1. rhombohedral Zn₆S₅Te (#146), P_{S} (site 3 of 3), 1 out of 20: r²SCAN+D3(BJ)-ATM (remark: doubtful: it includes the strain energy of another functional's geometry) substitution energy 2.52 eV
2. LiZn2GaO4 (I-42m), neutral Li vacancy, 32-atom cell, from the pure elements: PET-OMat-S (machine-learned potential) formation energy 4.72 eV
3. trigonal ScYSe₂ (#164), neutral Sc_{Y}, 36-atom supercell, referenced to the pure elements: PET-OMAD-S (machine-learned potential) formation energy 0.34 eV
4. trigonal NbTaC (#156), (112̄0) face, 6.2 Å thin film: DFT-HSE06 (remark: doubtful: it includes the strain energy of another functional's geometry) surface energy 3.68 J/m²
5. monoclinic Ga₅In₂P₄As₃ (#8), neutral V_{P} (site 3 of 4), 28-atom supercell, referenced to the pure elements: r²SCAN+D4 formation energy 3.97 eV
6. MnNiS4 (C2/m), sheet, 2 layers: r²SCAN+rVV10 net magnetic moment 0.50 μB per atom
7. trigonal MoV₅ (#164), Hf_{V} (site 1 of 3), 1 out of 30: DFT-PBEsol density of states within about 0.4 eV of the Fermi level 1.383 states/eV per atom
8. NaTl2CrCl6 (P-3m1), (11-20) surface, 13.8 Å film: r²SCAN+rVV10 net magnetic moment 0.30 μB per atom